Computed values

| Formula | Symmetry | System | Theory | Remark | Result |
|---|---|---|---|---|---|
| BaMgBiF | P4/nmm | electrons | r2SCAN + spin-orbit coupling | The undoped crystal's own electrons and holes change the coefficient by 10 μV/K or more up to 10¹⁸ per cm³ at 900 K, and the second set's often at heavier doping and lower temperature too. Those values hang on the gap, and on giving electrons and holes the same relaxation time. r2SCAN usually makes a gap too narrow. HSE06 gives these bands a gap of 0.90 eV | Seebeck coefficient S at T = 300 K and doping concentration 1e+18 cm⁻³ -386 μV K⁻¹; Seebeck coefficient S at T = 300 K and doping concentration 1e+19 cm⁻³ -196 μV K⁻¹; Seebeck coefficient S at T = 300 K and doping concentration 1e+20 cm⁻³ -64 μV K⁻¹; Seebeck coefficient S at T = 300 K and doping concentration 1e+21 cm⁻³ -37 μV K⁻¹ |
| CuPt-ordered Ga$_{0.5}$Al$_{0.5}$As | - | electrons | r2SCAN + spin-orbit coupling | - | Seebeck coefficient S at T = 300 K and doping concentration 1e+18 cm⁻³ -201 μV K⁻¹; Seebeck coefficient S at T = 300 K and doping concentration 1e+19 cm⁻³ -69 μV K⁻¹; Seebeck coefficient S at T = 300 K and doping concentration 1e+20 cm⁻³ -73 μV K⁻¹ |
| BiIn$_{3}$S$_{4}$ | Cc | electrons | HSE06 + spin-orbit coupling | - | Seebeck coefficient S at T = 300 K and doping concentration 1e+18 cm⁻³ -340 μV K⁻¹; Seebeck coefficient S at T = 300 K and doping concentration 1e+19 cm⁻³ -155 μV K⁻¹; Seebeck coefficient S at T = 300 K and doping concentration 1e+20 cm⁻³ -43 μV K⁻¹ |
| SrPdP$_{2}$O$_{7}$ | Imma | electrons | HSE06 + spin-orbit coupling | The electrons are so heavy that they may hop rather than move in bands, which the calculation assumes | Seebeck coefficient S at T = 300 K and doping concentration 1e+18 cm⁻³ -691 μV K⁻¹; Seebeck coefficient S at T = 300 K and doping concentration 1e+19 cm⁻³ -493 μV K⁻¹; Seebeck coefficient S at T = 300 K and doping concentration 1e+20 cm⁻³ -295 μV K⁻¹; Seebeck coefficient S at T = 300 K and doping concentration 1e+21 cm⁻³ -105 μV K⁻¹ |
| Sr$_{3}$B$_{6}$O$_{11}$F$_{2}$ | P2$_{1}$ | electrons | HSE06 + spin-orbit coupling | - | Seebeck coefficient S at T = 300 K and doping concentration 1e+18 cm⁻³ -427 μV K⁻¹; Seebeck coefficient S at T = 300 K and doping concentration 1e+19 cm⁻³ -235 μV K⁻¹; Seebeck coefficient S at T = 300 K and doping concentration 1e+20 cm⁻³ -80 μV K⁻¹ |
| NaZn$_{2}$(HPO$_{4}$)(PO$_{4}$) | P$\bar{1}$ | holes | r2SCAN + spin-orbit coupling | The holes are so heavy that they may hop rather than move in bands, which the calculation assumes | Seebeck coefficient S at T = 300 K and doping concentration 1e+18 cm⁻³ 735 μV K⁻¹; Seebeck coefficient S at T = 300 K and doping concentration 1e+19 cm⁻³ 536 μV K⁻¹; Seebeck coefficient S at T = 300 K and doping concentration 1e+20 cm⁻³ 338 μV K⁻¹; Seebeck coefficient S at T = 300 K and doping concentration 1e+21 cm⁻³ 139 μV K⁻¹ |
| orthorhombic digallium triselenide | Imm2 | holes | r2SCAN + spin-orbit coupling | The undoped crystal's own electrons and holes change the coefficient by 10 μV/K or more up to 10¹⁸ per cm³ at 900 K, and the second set's often at heavier doping and lower temperature too. Those values hang on the gap, and on giving electrons and holes the same relaxation time. r2SCAN usually makes a gap too narrow. HSE06 gives these bands a gap of 1.61 eV | Seebeck coefficient S at T = 300 K and doping concentration 1e+18 cm⁻³ 548 μV K⁻¹; Seebeck coefficient S at T = 300 K and doping concentration 1e+19 cm⁻³ 352 μV K⁻¹; Seebeck coefficient S at T = 300 K and doping concentration 1e+20 cm⁻³ 169 μV K⁻¹; Seebeck coefficient S at T = 300 K and doping concentration 1e+21 cm⁻³ 39 μV K⁻¹ |
| Na$_{3}$AgO$_{2}$ | Ibam | holes | HSE06 + spin-orbit coupling | - | Seebeck coefficient S at T = 300 K and doping concentration 1e+18 cm⁻³ 505 μV K⁻¹; Seebeck coefficient S at T = 300 K and doping concentration 1e+19 cm⁻³ 310 μV K⁻¹; Seebeck coefficient S at T = 300 K and doping concentration 1e+20 cm⁻³ 138 μV K⁻¹; Seebeck coefficient S at T = 300 K and doping concentration 1e+21 cm⁻³ 52 μV K⁻¹ |
| BaGaSnH | P3m1 | electrons | r2SCAN + spin-orbit coupling | The undoped crystal's own electrons and holes change the coefficient by 10 μV/K or more up to 10¹⁸ per cm³ at 900 K, and the second set's often at heavier doping and lower temperature too. Those values hang on the gap, and on giving electrons and holes the same relaxation time. r2SCAN usually makes a gap too narrow. HSE06 gives these bands a gap of 0.69 eV | Seebeck coefficient S at T = 300 K and doping concentration 1e+18 cm⁻³ -170 μV K⁻¹; Seebeck coefficient S at T = 300 K and doping concentration 1e+19 cm⁻³ -104 μV K⁻¹; Seebeck coefficient S at T = 300 K and doping concentration 1e+20 cm⁻³ -108 μV K⁻¹; Seebeck coefficient S at T = 300 K and doping concentration 1e+21 cm⁻³ -32 μV K⁻¹ |
| ThIn$_2$Br$_6$ | C2/c | valence-band holes | r2SCAN + spin-orbit coupling | - | Seebeck coefficient S at T = 300 K and doping concentration 1e+18 cm⁻³ 693 μV K⁻¹; Seebeck coefficient S at T = 300 K and doping concentration 1e+19 cm⁻³ 495 μV K⁻¹; Seebeck coefficient S at T = 300 K and doping concentration 1e+20 cm⁻³ 297 μV K⁻¹; Seebeck coefficient S at T = 300 K and doping concentration 1e+21 cm⁻³ 94 μV K⁻¹ |
| Ag4TiSe4 | I-42m | electrons | r2SCAN + spin-orbit coupling | The undoped crystal's own electrons and holes change the coefficient by 10 μV/K or more up to 10¹⁸ per cm³ at 900 K, and the second set's often at heavier doping and lower temperature too. Those values hang on the gap, and on giving electrons and holes the same relaxation time. r2SCAN usually makes a gap too narrow. HSE06 gives these bands a gap of 1.92 eV | Seebeck coefficient S at T = 300 K and doping concentration 1e+18 cm⁻³ -575 μV K⁻¹; Seebeck coefficient S at T = 300 K and doping concentration 1e+19 cm⁻³ -379 μV K⁻¹; Seebeck coefficient S at T = 300 K and doping concentration 1e+20 cm⁻³ -197 μV K⁻¹; Seebeck coefficient S at T = 300 K and doping concentration 1e+21 cm⁻³ -56 μV K⁻¹ |
| scheelite-type calcium tungsten oxide | - | electrons | r2SCAN + spin-orbit coupling | - | Seebeck coefficient S at T = 300 K and doping concentration 1e+18 cm⁻³ -674 μV K⁻¹; Seebeck coefficient S at T = 300 K and doping concentration 1e+19 cm⁻³ -476 μV K⁻¹; Seebeck coefficient S at T = 300 K and doping concentration 1e+20 cm⁻³ -282 μV K⁻¹; Seebeck coefficient S at T = 300 K and doping concentration 1e+21 cm⁻³ -122 μV K⁻¹ |
| CaBi$_{2}$B$_{4}$O$_{10}$ | P$\bar{1}$ | holes | r2SCAN + spin-orbit coupling | - | Seebeck coefficient S at T = 300 K and doping concentration 1e+18 cm⁻³ 705 μV K⁻¹; Seebeck coefficient S at T = 300 K and doping concentration 1e+19 cm⁻³ 507 μV K⁻¹; Seebeck coefficient S at T = 300 K and doping concentration 1e+20 cm⁻³ 309 μV K⁻¹; Seebeck coefficient S at T = 300 K and doping concentration 1e+21 cm⁻³ 109 μV K⁻¹ |
| tetragonal silver tetraiodomercurate(II) | - | holes | HSE06 + spin-orbit coupling | - | Seebeck coefficient S at T = 300 K and doping concentration 1e+18 cm⁻³ 500 μV K⁻¹; Seebeck coefficient S at T = 300 K and doping concentration 1e+19 cm⁻³ 309 μV K⁻¹; Seebeck coefficient S at T = 300 K and doping concentration 1e+20 cm⁻³ 146 μV K⁻¹; Seebeck coefficient S at T = 300 K and doping concentration 1e+21 cm⁻³ 42 μV K⁻¹ |
| Th3P4-type trihafnium tetranitride | - | holes | r2SCAN + spin-orbit coupling | - | Seebeck coefficient S at T = 300 K and doping concentration 1e+18 cm⁻³ 514 μV K⁻¹; Seebeck coefficient S at T = 300 K and doping concentration 1e+19 cm⁻³ 318 μV K⁻¹; Seebeck coefficient S at T = 300 K and doping concentration 1e+20 cm⁻³ 139 μV K⁻¹; Seebeck coefficient S at T = 300 K and doping concentration 1e+21 cm⁻³ 48 μV K⁻¹ |
| Li(H2SeO3)(HSeO3) | Pc | electrons | HSE06 + spin-orbit coupling | - | Seebeck coefficient S at T = 300 K and doping concentration 1e+18 cm⁻³ -617 μV K⁻¹; Seebeck coefficient S at T = 300 K and doping concentration 1e+19 cm⁻³ -420 μV K⁻¹; Seebeck coefficient S at T = 300 K and doping concentration 1e+20 cm⁻³ -228 μV K⁻¹; Seebeck coefficient S at T = 300 K and doping concentration 1e+21 cm⁻³ -78 μV K⁻¹ |